DFT results

* Y2Ga2Ge (space group C2/m): r2SCAN plasma frequency 2.96 eV, root-mean-square Fermi velocity 4.10 ×10⁵ m/s, electrical resistivity times electron MFP 24.8 ×10⁻¹⁶ Ω m², ωp,min 2.65 eV, ħω_p (max) 3.31 eV, electrical resistivity times electron mean free path (ρ·λ) for transport along the best axis 20.1 ×10⁻¹⁶ Ω m²
* Y4SbSe2 (space group Cmcm): r2SCAN+rVV10 E_form -1.56 eV atom⁻¹
* MnC5O5I (space group Cmcm): HSE06 calculated bandgap energy 3.73 eV
* Ti2Fe3 (space group I4/mmm): r2SCAN volume-specific absorption cross-section σ_abs/V of a small sphere in H₂O (400–700 nm) 11 μm²/μm³, volume-specific absorption cross-section σ_abs/V of a small sphere in H₂O (700–1350 nm) 4.9 μm²/μm³
* SrZnGa (space group C2/m): r2SCAN volume-specific absorption cross-section σ_abs/V of a small sphere in H₂O (400–700 nm) 17 μm²/μm³, volume-specific absorption cross-section σ_abs/V of a small sphere in H₂O (700–1350 nm) 5.0 μm²/μm³
* Y5Ni3 (space group P63/mcm): r2SCAN Y–Ni nearest-neighbor distance 2.86 angstrom
* NaCl-type thulium nitride: r2SCAN conduction-band density-of-states effective mass 0.59 m0, effective density of states in the conduction band at 300 K 1.2e+19 per cm³, effective mass of a hole (m*h) 0.48 m0, hole DOS effective mass 1.2 m0, 300 K effective density of valence-band states NV 3.2e+19 per cm³, valence-band separation Ev1 − Ev2 0.00 eV
* ordered Sr0.2Ca0.8Te (space group I4/mmm): r2SCAN shifted to the HSE06 gap with spin–orbit coupling calculated offset of the absorption onset above the band gap 1.03 eV, direct-transition absorption onset at α = 10 × 10⁴ cm⁻¹ 3.34 eV, α_dir(589 nm) 0.00 per μm, ideal solar cell efficiency η (thickness L = 0.5 μm, direct absorption) 3.2 %
* Mg3NbPt4 (space group P4/mmm): r2SCAN real part of the dielectric function at 633 nm -8.5, ε2 at 633 nm 18
* AgAu4Zn4 (space group I4/m): r2SCAN volume-specific absorption cross-section σ_abs/V of a small sphere in H₂O (400–700 nm) 17 μm²/μm³, volume-specific absorption cross-section σ_abs/V of a small sphere in H₂O (700–1350 nm) 1.7 μm²/μm³
* V2CrNi (space group P4/mmm): r2SCAN real part of the dielectric function at 633 nm 8.2, ε2 at 633 nm 26
* La6Co2Rh (space group P-31m): r2SCAN+rVV10 plasma frequency 3.36 eV, root-mean-square Fermi velocity 3.56 ×10⁵ m/s, electrical resistivity times electron MFP 16.9 ×10⁻¹⁶ Ω m², ωp,min 3.36 eV, ħω_p (max) 3.37 eV, electrical resistivity times electron mean free path (ρ·λ) for transport along the best axis 15.9 ×10⁻¹⁶ Ω m²